Simulation summary

PBEsol predicts that PtGe2 [Pnnm] (-2% biaxial strain in the (001) plane) has an electronic density of states near the Fermi level (within about 0.2 eV) of 0.411 states/eV per atom, a strain energy Es of 11.06 meV/atom and a ⟨σ∥⟩ (tension positive) of -4.465 GPa.

WC predicts that hexagonal Ru7Ir [P-6m2] has an electronic density of states near the Fermi level (within about 0.2 eV) of 0.763 states/eV per atom.

PBEsol predicts that trigonal YInGa [P3m1] has an electronic density of states near the Fermi level (within about 0.2 eV) of 0.401 states/eV per atom, an average electron speed at the Fermi level of 6.331 10⁵ m/s, a GH of 34.17 GPa, a modulus of elasticity (Hill average) of 87.15 GPa, a C11 of 131.6 GPa and a C12 of 45.27 GPa.

PBEsol predicts that tetragonal Ti2ZrNi [P4/mmm] has an electronic density of states near the Fermi level (within about 0.2 eV) of 0.914 states/eV per atom, an average electron speed at the Fermi level of 2.845 10⁵ m/s, a GH of 56.24 GPa, a modulus of elasticity (Hill average) of 147.5 GPa, a C11 of 216.8 GPa and a C12 of 84.26 GPa.

SCAN gives tetragonal Si2Al [P4/mmm] (on the lattice of Ga2Al) an electronic density of states near the Fermi level (within about 0.2 eV) of 0.491 states/eV per atom.

PBEsol gives BaLa2O2 [I4/mmm] an electronic density of states near the Fermi level (within about 0.2 eV) of 1.103 states/eV per atom, a GH of 12.02 GPa, a modulus of elasticity (Hill average) of 30.99 GPa, a C11 of 66.79 GPa, a C12 of 2.02 GPa and a C13 of 14.45 GPa.

WC gives tetragonal W2IrPt [I4/mmm] an electronic density of states near the Fermi level (within about 0.2 eV) of 0.600 states/eV per atom and an average electron speed at the Fermi level of 5.150 10⁵ m/s.

MS-PBEl gives hexagonal Hf4CuZnN2 [P-6m2] an electronic density of states near the Fermi level (within about 0.2 eV) of 0.589 states/eV per atom.

LAK gives tetragonal TiWRu4Al2 [P4/mmm] an electronic density of states near the Fermi level (within about 0.2 eV) of 0.053 states/eV per atom.

r2SCAN+D4 gives trigonal AgLiCdO2 [P3m1] an electronic density of states near the Fermi level (within about 0.2 eV) of 0.393 states/eV per atom.

PBEsol+D3(BJ) gives cubic CaCu4In [F-43m] an electronic density of states near the Fermi level (within about 0.2 eV) of 0.460 states/eV per atom.

r²SCAN gives orthorhombic Mg2Au3Zn3 [Amm2] an electronic density of states near the Fermi level (within about 0.2 eV) of 0.221 states/eV per atom.

r²SCAN gives orthorhombic TiNbMo6 [Amm2] an electronic density of states near the Fermi level (within about 0.2 eV) of 0.557 states/eV per atom.

HSE06+D3(BJ) gives monoclinic ordered Hf0.5Ti0.5Se2 [P2/m] (-2% biaxial strain in the (100) plane) an electronic density of states near the Fermi level (within about 0.2 eV) of 0.071 states/eV per atom, a strain energy Es of 9.067 meV/atom and a ⟨σ∥⟩ (tension positive) of -3.265 GPa.

PBEsol predicts that tetragonal W8Hg [I4/mmm] has an electronic density of states near the Fermi level (within about 0.2 eV) of 0.742 states/eV per atom.

PBEsol+SOC gives VS2 [P63mc] an electronic density of states near the Fermi level (within about 0.2 eV) of 0.611 states/eV per atom, a largest on-site spin moment of 0.521 Bohr magnetons and a largest absolute orbital contribution to an atom's magnetic moment of 0.006 Bohr magnetons.